First-principles data

## surface reaction N2H4(ads) → 2 NH2(ads) on Ru(0001) with 1.9 preadsorbed Cp ligands per nm², 1.59 nm² cell
harmonic transition-state theory on r2SCAN+rVV10//rev-vdW-DF2 results
remark: the same calculation in rev-vdW-DF2 missed its lab check on clean surfaces' barriers
base-10 logarithm of the forward reaction rate constant in s⁻¹ at 200 °C: 9.2
base-10 logarithm of the forward reaction rate constant in s⁻¹ at 300 °C: 9.9
base-10 logarithm of the forward reaction rate constant in s⁻¹ at 400 °C: 10.4
log10 k_b (s⁻¹ per site, unit coverages) at 300 °C: -8.6

## elementary step CH3CH2CH2* + * → CH3CHCH2* + H* on Mo(321)
harmonic transition-state theory on r2SCAN+rVV10//rev-vdW-DF2 results
remark: the same calculation in rev-vdW-DF2 missed its lab check on barriers
base-10 logarithm of the forward reaction rate constant in s⁻¹ at 200 °C: 12.3
base-10 logarithm of the forward reaction rate constant in s⁻¹ at 300 °C: 12.5
base-10 logarithm of the forward reaction rate constant in s⁻¹ at 400 °C: 12.6
log10 k_b (s⁻¹ per site, unit coverages) at 300 °C: 7.4